Computed values

diffusion of the pair of substitutional Si and a vacancy on Ti sites along the Σ13 (510)[001] symmetric tilt grain boundary in rock-salt TiN
functional: RPBE
remark: not checked against measurements; not relaxed in its magnetic state
E_segr vs the same defect in bulk TiN (<0 = bound): -1.10 eV

bilayer of ZrSSe (Se-Zr-S from the bottom) on ZrSSe (S-Zr-Se from the bottom) midway between AbC AcB and AbC BaC stacking, sites labeled bottom to top, uppercase for anions and lowercase for cations
functional: r2SCAN+rVV10
remark: not checked against measurements
ΔE vs. AbC AcB stacking: 13.24 meV per unit cell
spacing of the atomic planes bounding the van der Waals gap: 3.255 Å

β-Si3N4(0001) with 6.0 NH2 and 6.0 NH per nm², C atom (in C5CrO5; bonded to O and Cr; one of 5 alike) of the adsorbed product of the step Cr(CO)6 → Cr(CO)5* + CO, coverage 0.67 per nm²
functional: r2SCAN+rVV10
remark: the product may have lower forms
internuclear distance of the carbon-oxygen bond: 1.15 Å
internuclear distance of the carbon-chromium bond: 1.89 Å
z coordinate relative to the highest non-hydrogen atom of the slab without adsorbate: 2.2 Å

a Si dangling bond (backed by three N) with added F near the interface of Si3N4 on the polar faces of Al0.25Ga0.75N, 5.1 Å into the amorphous Si3N4 from interface 2, the N face, (000-1), of Al0.25Ga0.75N against Si3N4
functional: HSE06
remark: one site in one model
total spin magnetisation in charge state 0: 0.00 Bohr magnetons
shortest bond length of the F atom, to Si, charge state 0: 1.580 Å
intrinsic atomic orbital (IAO) partial charge of F in charge state 0: -0.52 e

In on Si's site near the interface of amorphous SiO2 on amorphous InGaZnO4 (model 2), 0.3 Å into the amorphous SiO2 from interface 1, at a site bonded to 4 O, Fermi level at the VBM of amorphous InGaZnO4, against tetragonal In and Si
functional: r2SCAN
remark: one site in one model; not checked against measurements
defect formation energy E_f for q = -1: 6.10 eV

palladium silicide (P-62m), Os impurity, element-rich limits at μi = μi(pure element) or where a vacancy formation energy reaches zero, other compounds neglected
functional: PBEsol on r2SCAN geometries
remark: not checked against measurements; this route is in doubt
Q_int (equilibrium, Pd-rich, from the most stable site): 2.82 eV
Q_int (equilibrium, Si-rich, from the most stable site): 3.96 eV

amorphous multicomponent oxide with In, Ga and Zn cations in a mole ratio of 3:2:1, 11 O atoms (those within 4 Å of the defect) at an O vacancy (charge +2; the missing O was bonded to 1 In, 1 Ga and 1 Zn; nearest metals Ga at 2.2 Å, In at 2.5 Å, Zn at 2.6 Å, In at 3.1 Å and Ga at 3.5 Å)
functional: r2SCAN
remark: not checked against measurements; a learned potential made the glass; without the cell's charged background, about 0.2 eV higher per unit of positive charge
mean O 1s ΔBE (initial state, same atoms, defective minus defect-free): 0.30 eV

bare Rh(111), Al atom (bonded to 3 N, and to 3 Rh of the surface) of intact adsorbed Al(NMe2)3, coverage 1.01 per nm²
functional: PBEsol ΔSCF on r2SCAN+rVV10 geometries
remark: its lab check passed, but had no case like this; its calibration, in a metal, may not carry over
Al 2p3/2 binding energy (referenced to the Fermi level, calibrated to one measured line): 73.24 eV

purple plague (Fm-3m), vacancy-mediated platinum diffusion, starting from an Pt_Al–V_Al pair, whose minimum-energy arrangement puts Pt on the Au sublattice
functional: PBEsol on r2SCAN geometries
remark: not checked against measurements; the host rearranges differently round the pair and the lone vacancy
binding energy of the solute–vacancy pair (positive values mean binding): 0.75 eV

amorphous In-Ga-Zn oxide (In:Ga:Zn = 4:2:3), Ga atom (neighbours O at 1.88 and 1.90 Å; H at 1.62 Å; nearest metal Zn at 3.07 Å; 1.62 Å from the defect) with the most spin in its sphere at an O vacancy with one H 2.8 Å away (charge 0; as H on metal; the missing O was bonded to 2 In and 1 Ga; the metals nearest to the vacant site are Ga at 1.8 Å, Ga at 2.3 Å, In at 2.4 Å, Zn at 2.5 Å and In at 2.9 Å)
functional: HSE06 on r2SCAN geometries
remark: a learned potential made the glass; it may ionize in a larger cell; this form is never the stable one in HSE06
s-orbital spin population in the atom's PAW sphere: 0.130 electrons
p-orbital spin population in the atom's PAW sphere: 0.129 electrons
d-orbital spin population in the atom's PAW sphere: 0.003 electrons

theta-alumina (C2/m), H_{i}-Va_{O}, charge 0, spin 1/2, on the O site with 3 Al at a mean 1.79 Å, about Cs symmetry, nucleus: O with 3 Al at 1.76 to 1.86 Å, 1.76 Å from the atom with the most spin, mean of 2 alike
functional: r2SCAN on HSE06 geometries
remark: this charge is never the stable one; in a test radical the isotropic part was over 25% off the all-electron value
a_iso(¹⁷O): -49.8 MHz
A_dip(¹⁷O) (A∥ = A_iso + 2A_dip): -5.56 MHz

interstitial H in amorphous In-Sn-Zn oxide (In:Sn:Zn = 1:1:1), 150-atom sample no. 2
functional: HSE06 (relaxed in HSE06) + transition-state theory with r2SCAN prefactors
remark: a learned potential made the glass; the activation energy is too high, to judge by measurements on In-Ga-Zn oxides
effective activation energy of defect diffusion, charge state +1, 100 to 400 °C: 1.28 eV
log10 D0 (cm²/s), q = +1, 100–400 °C: -2.5

clean Ge(100)-p(2×2) with buckled dimers, band of the antisymmetric deformation of CH3 bonded to N (mixed with the antisymmetric deformation of CH3 bonded to C; scissor of CH2 bonded to C and N; 7 modes per cell) at the reacting site after the step Hf(NEtMe)4 → Hf(NEtMe)3* + NEtMe*, 1.3 nm² surface cell
functional: r2SCAN+rVV10
remark: the product may have lower forms
minimum harmonic wavenumber among the band's modes: 1447 1/cm
ω_harm (highest mode of the band): 1494 1/cm

amorphous multicomponent oxide with In, Ga and Zn cations in a mole ratio of 1:1:2, In atom (bonded to 6 O; 3.61 Å from the defect) at an O vacancy holding one H (charge -1; as H on metal; the missing O was bonded to 1 In, 1 Ga and 2 Zn; nearest metals In at 1.6 Å, Ga at 1.6 Å, Zn at 2.5 Å, Ga at 2.9 Å and Zn at 2.9 Å)
functional: HSE06 on r2SCAN geometries
remark: such values missed their lab check, which had only other elements; a learned potential made the glass; metals trap two of the electrons, and in HSE06 such forms are almost never as stable as charge +1
C_Q (e²qQ/h) of ¹¹⁵In: -165 MHz

cubic yttrium sesquioxide, manganese at the yttrium position, charge +1, spin 3/2, on the Y site with 6 O at a mean 2.28 Å, about S6 symmetry, nucleus: Mn with 6 O at 1.99 to 2.00 Å, part of the defect and with the most spin
functional: HSE06
remark: transition-metal guests' couplings missed their lab check; the orbital term is left out, and may be large
⁵⁵Mn Fermi contact parameter: -123 MHz
A_aniso(⁵⁵Mn) (A∥ = A_iso + 2A_aniso): 6.92 MHz

α-quartz GeO2 (P3121), F on O's site next to Si on Ge's site, charge 0, spin 1/2, about C1 symmetry, nucleus: Ge with 3 O at 1.77 to 1.78 Å, with the most spin
functional: HSE06
remark: this charge is never the stable one; the isotropic part lacks core polarization
⁷³Ge A-tensor principal component with the smallest absolute value: -749 MHz
⁷³Ge principal hyperfine coupling constant of intermediate magnitude: -750 MHz
germanium-73 hyperfine interaction along the principal axis of strongest coupling: -809 MHz

gas-phase reaction MoH2Cp2 + SiF(OH)(OSiH3)2 → MoH(OSiF(OSiH3)2)Cp2 + H2, second reactant: a molecular model of a silanol beside a fluoride; surface modeled: silica
functional: transition-state theory with Eckart tunneling on ωB97M-V//ωB97X-D3(BJ)
remark: not checked against measurements
common logarithm of the high-pressure limiting rate coefficient in cm³ molecule⁻¹ s⁻¹ at 100 °C: -36.4
common logarithm of the high-pressure limiting rate coefficient in cm³ molecule⁻¹ s⁻¹ at 200 °C: -32.1
common logarithm of the high-pressure limiting rate coefficient in cm³ molecule⁻¹ s⁻¹ at 300 °C: -29.3
common logarithm of the high-pressure limiting rate coefficient in cm³ molecule⁻¹ s⁻¹ at 400 °C: -27.3

ordered Mg0.5Zn0.5O (Pmc21), Sn_{Zn}, ordered alloy
functional: DD-RSH-CAM
remark: a charge may not be stable
ZPL energy for hole capture by the +1 charge state: 4.31 eV
lattice reorganization energy λ (h⁺ capture, initial q = +1): 0.98 eV
average vibrational quantum for hole capture by a center of charge +1: 75 meV
lower limit on the Huang–Rhys factor for hole capture by a center of charge +1: 13.1
classical barrier for nonradiative hole capture in charge state +1: 2.83 eV
luminescence peak if a centre of charge +1 captures a hole radiatively: 3.33 eV

indium gallium oxide (amorphous, 1 In per 2 Ga), O atom (bonded to 2 In and 1 Ga; 2.69 Å from the defect) at interstitial H (charge -1; as a hydroxyl; nearest metals Ga at 2.5 Å, In at 2.7 Å, Ga at 3.1 Å, In at 3.2 Å and Ga at 3.2 Å)
functional: LAK on r2SCAN geometries
remark: such values missed their lab check; a learned potential made the glass; the structure isn't a minimum in HSE06; metals trap two of the electrons, and in HSE06 such forms are almost never as stable as charge +1; includes a lasting rearrangement of the glass
nuclear quadrupole coupling constant C_Q of ¹⁷O: 5.44 MHz

(10-14) surface of CoCl2 with one extra CoCl2 unit, reaction CoH2* → CoH2(g) at the added Co atom (originally bonded to 4 Cl), 1.49 nm² supercell
functional: rev-vdW-DF2//r2SCAN+rVV10
remark: not checked against measurements; a state may be metastable; another spin state is close in energy
energy required for desorption of the etch product: 3.51 eV

2×1 reconstruction of the clean Si(001) surface, reaction Bi (second layer) + Si (top layer) → Bi (top layer) + Si (second layer) (direct exchange between the top two layers; the two bonded atoms swap places directly, with no adatom or vacancy to help), 2.36 nm² supercell
functional: r2SCAN+rVV10
remark: not checked against measurements
energy of the products relative to the reactants: -1.61 eV

amorphous In-Ga-Zn oxide (In:Ga:Zn = 3:1:1), O atom (of those within 4 Å) whose 1s level changes most at an O vacancy (charge 0)
functional: LAK ΔSCF on r2SCAN geometries
remark: not checked against measurements; a learned potential made the glass; some sites may ionize in a larger cell; some sites aren't minima in HSE06; some sites include a lasting rearrangement of the glass
average O 1s binding energy shift of 31 sites with respect to the O average in the defect-free film: 0.08 eV
O 1s core-level shift (CLS) from the mean O 1s BE of the defect-free film, minimum across 31 sites: -0.63 eV
shift in O 1s core-electron binding energy (ΔCEBE) from the O average of the film without defects, maximum of 31 sites: 0.82 eV
1-standard-deviation spread of the O 1s XPS chemical shift over 31 sites: 0.42 eV
ΔBE(O 1s) vs. the defect-free film's O mean, avg. of the 3 sites bonded to 2 In + 1 Ga: -0.01 eV
O 1s BE shift vs. the defect-free film's O mean (average of the 3 sites with 2 In, 1 Ga, and 1 Zn nearest neighbors): 0.31 eV

gas-phase dissociation YCl2(NEt2)⁻ (rearranged) → YCl(NEt2)⁻ (rearranged) + Cl
functional: ωB97M-V//ωB97X-D3(BJ)
remark: not checked against measurements
fragmentation energy at 0 K: 5.34 eV

Ru (Fm-3m), in biaxial tension in (111), equal strains in the plane, free along its normal
functional: r2SCAN
remark: run without spin, though a magnetic state lies lower at the highest stress
ΔV/V0 at 0.8% biaxial strain: 1.2 %
ΔV/V0 at 2% biaxial strain: 3.1 %

reaction MoCp(CO)2(NO)* → Mo(cyclo[CCHCHCHCH])(CO)2(NO)* + H* on Mo(110) precovered with 4.6 NH per nm², supercell area of 1.75 nm²
functional: harmonic transition-state theory on r2SCAN+rVV10//rev-vdW-DF2
remark: the same calculation in rev-vdW-DF2 missed its lab check on clean surfaces' barriers; an adsorbed state may be short-lived; the barrier may be far too high, as the path may not begin at the reactant's lowest pose; may be too fast, as any rise to the separated fragments isn't counted
log10 kf(200 °C) in s⁻¹: 0.5
log10 kf(300 °C) in s⁻¹: 2.8
log10 kf(400 °C) in s⁻¹: 4.4

MoO2Cl2 adsorbed on bare zinc-blende ZnS(110), coverage 0.82 per nm², intact
functional: rev-vdW-DF2//r2SCAN+rVV10
remark: the same calculation in r2SCAN+rVV10 missed its lab check
adsorption energy E_ads (negative = exothermic): -0.98 eV

splitting of surface-bound SiH2I2 into surface-bound SiH2I and one iodine adatom on the Si termination of C54-TiSi2(111) precovered with CH3CH(CH3)O at an areal density of 4.4 nm⁻², supercell area of 1.36 nm²
functional: harmonic transition-state theory on r2SCAN+rVV10//rev-vdW-DF2
remark: the same calculation in rev-vdW-DF2 missed its lab check on clean surfaces' barriers; the layer has a lower arrangement that the search missed; the surface itself rearranges; counts from the reactant's rearranged layer; the top may be too high, as its layer is in a higher form than the reactant's; the search may have missed a lower arrangement of the layer; getting through the layer probably has a higher barrier; no saddle, and the path may rise further
log10(reaction probability per collision from the gas) at 300 °C, site blocking by the layer ignored: -13.7

SiH3Cl adsorbed on Si-terminated MnP-type RhSi(011) (axes b < a < c) precovered with 20.2 Rh per nm², 1.58 nm² cell
functional: r2SCAN+rVV10//rev-vdW-DF2
remark: the same calculation in rev-vdW-DF2 missed its lab check on clean surfaces; an adsorbed state may be short-lived; it may split as it lands
E_ads (negative if bound): -0.81 eV

single Ti adatom supported on a MoSe2 monolayer sheet, unreacted adsorbed state
functional: rev-vdW-DF2
remark: the same calculation in r2SCAN+rVV10 missed its lab check
atomic binding energy to the surface, referenced to the atom in vacuum (positive if bound): 2.19 eV

Cl substituting for Si at the coincidence interface of C54 TiSi2(001) with N-terminated wurtzite AlN(000-1), one solute atom per 0.79 nm², matched at 4:9 surface cells, rotated by 0.1°, AlN strained by 2.5% and 1.9%, with a the shortest axis and c the longest
functional: r2SCAN
remark: not checked against measurements; an idealized interface, with no sites tried inside the AlN; may depend strongly on the coverage; the conductor would break within itself first; the fracture surfaces are metastable
free-surface segregation energy from a substitutional site in bulk TiSi2 (negative if bound), solute on the TiSi2 fracture surface: -4.33 eV

amorphous HfO2 on amorphous In3GaZn2O8, O atom (bonded to 1 H at 1.05 Å, 1 Ga at 1.87 Å and 1 In at 2.14 Å; bonded to the added H; 5.9 Å into the amorphous In3GaZn2O8 from the interface) at interstitial H (charge +1; 6.2 Å into the amorphous In3GaZn2O8 from the interface) in a stack
functional: HSE06
remark: one small model of the interface
q_IAO(O) in the ground state: -0.76 e

SiO2 on Si(110), Si atom (bonded to 2 O at 1.62 Å and 2 Si at 2.32 to 2.35 Å; bonded to the added O; 1.0 Å into the Si from the interface) at interstitial O (charge 0; 0.3 Å into the Si from the interface) in a stack
functional: r2SCAN ΔSCF on HSE06 geometries
remark: atoms' shifts narrowly missed their lab check; one small model of the interface; the frozen core made Si's shifts 12% too large in test molecules
ΔEB(Si 2p) relative to the same atom in the defect-free system: 0.57 eV